First-principles data

1. amorphous Ta2O5 with 4.7 OH per nm², reaction O-H* + Hf(NMe2)4 → O-Hf(NMe2)3* + HNMe2 (Hf(NMe2)4 = tetrakis(dimethylamido)hafnium) at a full inhibitor layer of (dimethylamino)trimethylsilane (bound by SiMe3(NMe2) + H* → SiC3H9* + C2H7N; 3.9 per nm²), 1.27 nm² cell, gas at 10 Pa: transition-state theory on rev-vdW-DF2//r2SCAN+rVV10 (remark: not checked against measurements; from a constrained structure, not a true saddle; one patch of a glass that a learned potential made; the final products' energy is unknown; the slab has a lower form; with estimated vibrations) log₁₀ of the net reaction rate per surface site (s⁻¹) at 150 °C, side reactions ignored -69.1, log₁₀ of the net reaction rate per surface site (s⁻¹) at 250 °C, side reactions ignored -57.2, log₁₀ of the net reaction rate per surface site (s⁻¹) at 350 °C, side reactions ignored -49.1
2. amorphous HfO2 surface bearing 6.7 OH groups per nm², reaction [C5H7O2]* + HfCp2Cl2 → Cl* + [C5H7O2]Hf(C5H5)2Cl* (HfCp2Cl2 = dichlorobis(cyclopentadienyl)hafnium) at a full inhibitor layer of acetylacetone (enol) (bound by Hacac + OH* → C5H7O2* + H2O; 3.3 per nm²), less one molecule per cell,, lateral cell area 1.19 nm², under 10 Pa of gas: transition-state theory on optB88-vdW//r2SCAN+rVV10 (remark: not checked against measurements; one patch of a glass that a learned potential made; the product can fall back, so it assumes a further step that takes 1 s; with estimated vibrations) log₁₀ of the net reaction rate per surface site (s⁻¹) at 150 °C, side reactions ignored -11.2, log₁₀ of the net reaction rate per surface site (s⁻¹) at 250 °C, side reactions ignored -11.7, log₁₀ of the net reaction rate per surface site (s⁻¹) at 350 °C, side reactions ignored -12.0
3. amorphous Al2O3 with 7.2 OH per nm², reaction O-H* + MoF6 → O-MoF5* + HF at a full inhibitor layer of butylphosphonic acid (bound by BuPO3H2 + OH* → PC4H10O3* + H2O; 5.4 per nm²), less one molecule per cell,, 1.11 nm² cell, gas at 10 Pa: transition-state theory on rev-vdW-DF2//r2SCAN+rVV10 (remark: not checked against measurements; one patch of a glass that a learned potential made; the reference layer relaxed to a lower form; the slab has a lower form; with estimated vibrations) log₁₀ of the net reaction rate per surface site (s⁻¹) at 250 °C, side reactions ignored -7.1, log₁₀ of the net reaction rate per surface site (s⁻¹) at 400 °C, side reactions ignored -5.9, log₁₀ of the net reaction rate per surface site (s⁻¹) at 550 °C, side reactions ignored -5.1
4. clean (110) surface of molybdenum, reaction Si(nPr)Cl3 → SiC3H7* + Cl* + Cl* + Cl* (in which further bonds part too; Si(nPr)Cl3 = trichloro(propyl)silane), lateral cell area 1.12 nm², under 10 Pa of gas: transition-state theory on optB88-vdW//r2SCAN+rVV10 (remark: r2SCAN+rVV10 missed its lab check on sticking probabilities; an upper limit; no saddle was found; other bonds change too) log₁₀ of the net reaction rate per surface site (s⁻¹) at 150 °C, side reactions ignored 4.3, log₁₀ of the net reaction rate per surface site (s⁻¹) at 250 °C, side reactions ignored 4.2, log₁₀ of the net reaction rate per surface site (s⁻¹) at 350 °C, side reactions ignored 4.2, log₁₀ of the net reaction rate per surface site (s⁻¹) at 450 °C, side reactions ignored 4.2
5. bare W(110), reaction Ta(NMe2)5 → Ta(NMe2)4* + NMe2* (Ta(NMe2)5 = pentakis(dimethylamido)tantalum) at a full inhibitor layer of butanethiol (bound by BuSH → C4H9* + S* + ½ H2; 2.7 per nm²), less one molecule per cell,, 1.48 nm² cell, gas at 10 Pa: transition-state theory on optB88-vdW//r2SCAN+rVV10 (remark: not checked against measurements; a product has no bond to the surface, and might desorb; from a constrained structure, not a true saddle; the inhibitors move aside, over an unknown barrier; the product can fall back, so it assumes a further step that takes 1 s; with estimated vibrations) log₁₀ of the net reaction rate per surface site (s⁻¹) at 150 °C, side reactions ignored -6.6, log₁₀ of the net reaction rate per surface site (s⁻¹) at 250 °C, side reactions ignored -8.4, log₁₀ of the net reaction rate per surface site (s⁻¹) at 350 °C, side reactions ignored -9.9
6. clean (0001) surface of ruthenium, reaction [C2H3O2]* + Ru(EtCp)2 → EtCp* + [C2H3O2]Ru(EtCp)* (Ru(EtCp)2 = bis(ethylcyclopentadienyl)ruthenium) at a full inhibitor layer of acetic acid (bound by AcOH → C2H3O2* + ½ H2; 7.6 per nm²), lateral cell area 1.57 nm², under 10 Pa of gas: transition-state theory on r2SCAN+rVV10 (remark: not checked against measurements; from a constrained structure, not a true saddle; the final products' energy is unknown; with estimated vibrations) log₁₀ of the net reaction rate per surface site (s⁻¹) at 150 °C, side reactions ignored -90.7, log₁₀ of the net reaction rate per surface site (s⁻¹) at 250 °C, side reactions ignored -73.7, log₁₀ of the net reaction rate per surface site (s⁻¹) at 350 °C, side reactions ignored -62.0
7. amorphous SiO2 surface bearing 4.1 OH groups per nm², reaction O-H* + Mo(NtBu)2(NMe2)2 → O-Mo(NtBu)2(NMe2)* + HNMe2 (Mo(NtBu)2(NMe2)2 = bis(tert-butylimido)bis(dimethylamido)molybdenum) at a full inhibitor layer of butylphosphonic acid (bound by BuPO3H2 + OH* → PC4H10O3* + H2O; 3.4 per nm²), less one molecule per cell,, lateral cell area 1.45 nm², under 10 Pa of gas: transition-state theory on ωB97M-V//r2SCAN+rVV10 (remark: not checked against measurements; a lower path may exist; one patch of a glass that a learned potential made; the slab has a lower form; with estimated vibrations) log₁₀ of the net reaction rate per surface site (s⁻¹) at 150 °C, side reactions ignored -7.6, log₁₀ of the net reaction rate per surface site (s⁻¹) at 250 °C, side reactions ignored -6.1, log₁₀ of the net reaction rate per surface site (s⁻¹) at 350 °C, side reactions ignored -5.2
8. Si(100)-(2×1):OH,H (one pair per dimer, OH confined to one side of the dimer row), reaction O-H* + MoO2Cl2 → O-MoOCl2(OH)*, lateral cell area 1.18 nm², under 10 Pa of gas: transition-state theory on HSE06-D3(BJ)//r2SCAN+rVV10 (remark: r2SCAN+rVV10 missed its lab check on sticking probabilities; a higher saddle may lie on the way; an unconfirmed saddle; from a constrained structure, not a true saddle; the product can fall back, so it assumes a further step that takes 1 s; with estimated vibrations) log₁₀ of the net reaction rate per surface site (s⁻¹) at 150 °C, side reactions ignored -3.5, log₁₀ of the net reaction rate per surface site (s⁻¹) at 250 °C, side reactions ignored -4.7, log₁₀ of the net reaction rate per surface site (s⁻¹) at 350 °C, side reactions ignored -6.2, log₁₀ of the net reaction rate per surface site (s⁻¹) at 450 °C, side reactions ignored -7.3
9. bare TiN(100), reaction RuCp2 → C10H9Ru* + H* (by C-H scission, on the surface's metal atoms; RuCp2 = bis(cyclopentadienyl)ruthenium) at a full inhibitor layer of 3-hexyne (bound by hexyne → C6H9* + ½ H2; 2.8 per nm²), less one molecule per cell,, 1.78 nm² cell, gas at 10 Pa: transition-state theory on rev-vdW-DF2//r2SCAN+rVV10 (remark: not checked against measurements; assumes that the H is carried off; with estimated vibrations) log₁₀ of the net reaction rate per surface site (s⁻¹) at 150 °C, side reactions ignored -10.6, log₁₀ of the net reaction rate per surface site (s⁻¹) at 250 °C, side reactions ignored -8.5, log₁₀ of the net reaction rate per surface site (s⁻¹) at 350 °C, side reactions ignored -7.1
10. clean TiSi2(001) with the C54 structure, reaction Ru(tmm)(CO)3 → Ru(tmm)(CO)2* + CO* (Ru(tmm)(CO)3 = tricarbonyl(trimethylenemethane)ruthenium) at a full inhibitor layer of butanethiol (bound by BuSH → C4H9S* + H*; 5.1 per nm²), lateral cell area 1.57 nm², under 10 Pa of gas: transition-state theory on r2SCAN+rVV10 (remark: not checked against measurements; a surface atom is drawn up, over an unknown barrier; from a constrained structure, not a true saddle; other bonds change too; the final products' energy is unknown; the slab has a lower form; with estimated vibrations) log₁₀ of the net reaction rate per surface site (s⁻¹) at 150 °C, side reactions ignored -44.7, log₁₀ of the net reaction rate per surface site (s⁻¹) at 250 °C, side reactions ignored -36.6, log₁₀ of the net reaction rate per surface site (s⁻¹) at 350 °C, side reactions ignored -31.0
11. amorphous Si3N4 with 4.3 NH2 and 4.3 NH per nm², reaction Ru(tmm)(CO)3 → Ru(tmm)(CO)2* + CO (Ru(tmm)(CO)3 = tricarbonyl(trimethylenemethane)ruthenium) at a full inhibitor layer of 2,2,6,6-tetramethyl-3,5-heptanedione (enol) (bound by Hthd + NH2* → C11H19O2* + NH3; 1.7 per nm²), less one molecule per cell,, 1.16 nm² cell, gas at 10 Pa: transition-state theory on HSE06-D3(BJ)//r2SCAN+rVV10 (remark: not checked against measurements; its edge-sharing tetrahedra may be unusually reactive; one patch of a glass that a learned potential made; the reference layer relaxed to a lower form; the slab has a lower form; with estimated vibrations) log₁₀ of the net reaction rate per surface site (s⁻¹) at 150 °C, side reactions ignored -13.4, log₁₀ of the net reaction rate per surface site (s⁻¹) at 250 °C, side reactions ignored -10.9, log₁₀ of the net reaction rate per surface site (s⁻¹) at 350 °C, side reactions ignored -9.1
12. hydroxylated monoclinic ZrO2(-111), with 4.5 bridging OH per nm², reaction O-H* + HfCp2Me2 → O-Hf(C5H5)Me2* + CpH (HfCp2Me2 = bis(cyclopentadienyl)dimethylhafnium), 1.33 nm² cell, gas at 10 Pa: transition-state theory on r2SCAN+rVV10 (remark: this method missed its lab check on sticking probabilities; a lower path may exist; includes a rearrangement of the surface; with estimated vibrations) log₁₀ of the net reaction rate per surface site (s⁻¹) at 150 °C, side reactions ignored 1.6, log₁₀ of the net reaction rate per surface site (s⁻¹) at 250 °C, side reactions ignored 0.9, log₁₀ of the net reaction rate per surface site (s⁻¹) at 350 °C, side reactions ignored 0.4, log₁₀ of the net reaction rate per surface site (s⁻¹) at 450 °C, side reactions ignored 0.1
13. clean (111) surface of copper, reaction Hf(OtBu)4 → C16H35HfO4* + H* (by C-H scission; Hf(OtBu)4 = tetrakis(tert-butoxo)hafnium) at a full inhibitor layer of aniline (bound by aniline → C6H6N* + ½ H2; 5.4 per nm²), less one molecule per cell,, lateral cell area 1.48 nm², under 10 Pa of gas: transition-state theory on rev-vdW-DF2//r2SCAN+rVV10 (remark: not checked against measurements; assumes that the H is carried off; with estimated vibrations) log₁₀ of the net reaction rate per surface site (s⁻¹) at 150 °C, side reactions ignored -35.0, log₁₀ of the net reaction rate per surface site (s⁻¹) at 250 °C, side reactions ignored -29.4, log₁₀ of the net reaction rate per surface site (s⁻¹) at 350 °C, side reactions ignored -25.5
14. amorphous TiO2 with 4.1 OH per nm², reaction C5H7O2* + H2O → Hacac + OH* at a full inhibitor layer of acetylacetone (enol) (bound by Hacac + OH* → C5H7O2* + H2O; 2.0 per nm²), 1.46 nm² cell, gas at 10 Pa: transition-state theory on r2SCAN+rVV10 (remark: this method missed its lab check on layers' densities and losses; one patch of a glass that a learned potential made; the loss may only thin the layer) log₁₀ of the net reaction rate per surface site (s⁻¹) at 150 °C, side reactions ignored -2.2, log₁₀ of the net reaction rate per surface site (s⁻¹) at 250 °C, side reactions ignored -0.6, log₁₀ of the net reaction rate per surface site (s⁻¹) at 350 °C, side reactions ignored 0.1, log₁₀ of the net reaction rate per surface site (s⁻¹) at 450 °C, side reactions ignored 0.3
15. clean (111) surface of rhodium, reaction HfCl4 → HfCl3* + Cl*, lateral cell area 0.99 nm², under 10 Pa of gas: transition-state theory on r2SCAN+rVV10 (remark: this method missed its lab check on sticking probabilities; r2SCAN+rVV10's magnetism here may be an artefact; the product can fall back, so it assumes a further step that takes 1 s) log₁₀ of the net reaction rate per surface site (s⁻¹) at 150 °C, side reactions ignored -0.7, log₁₀ of the net reaction rate per surface site (s⁻¹) at 250 °C, side reactions ignored -0.4, log₁₀ of the net reaction rate per surface site (s⁻¹) at 350 °C, side reactions ignored -0.3, log₁₀ of the net reaction rate per surface site (s⁻¹) at 450 °C, side reactions ignored -0.2
16. clean (111) surface of platinum, reaction MoCl5 → MoCl4* + Cl* at a full inhibitor layer of acetylacetone (enol) (bound by Hacac → C5H7O2* + ½ H2; 2.4 per nm²), less one molecule per cell,, lateral cell area 1.67 nm², under 10 Pa of gas: transition-state theory on r2SCAN+rVV10 (remark: not checked against measurements; the product can fall back, so it assumes a further step that takes 1 s; with estimated vibrations) log₁₀ of the net reaction rate per surface site (s⁻¹) at 250 °C, side reactions ignored -0.4, log₁₀ of the net reaction rate per surface site (s⁻¹) at 400 °C, side reactions ignored -0.2, log₁₀ of the net reaction rate per surface site (s⁻¹) at 550 °C, side reactions ignored 0.0